Simulation summary

According to ωB97M-V/SMD//B3LYP-D4, the first intermediate in the aqueous cleavage of the Si-N bond of Si(CH3)(OH)2-NHSiH3 (a cluster model of SiCN) by HF with H3O⁺ (3 further explicit waters, etchant at 1 mol/L, its parts already together, associative path; at this point: adduct) has a Wiberg bond order (WBO) of the silicon–nitrogen bond to the leaving group of 0.39, an IAO partial charge of the central Si of 1.79 e, an IAO charge q(N) of the leaving atom of -0.94 e and a Wiberg bond index of the newly formed Si–F bond of 0.48. At the ωB97M-V/SMD//B3LYP-D4 level, the first transition state in the aqueous cleavage of the Si-N bond of Si(NH2)3-N(SiH3)2 (a cluster model of silicon nitride) by HF with acetic acid (3 further explicit waters, etchant at 1 mol/L, its parts already together, associative path; at this point: Si-F forms) shows a Wiberg bond order (WBO) of the silicon–nitrogen bond to the leaving group of 0.69, an IAO partial charge of the central Si of 1.73 e, an IAO charge q(N) of the leaving atom of -1.33 e and a WBI of the forming Si–F bond of 0.19.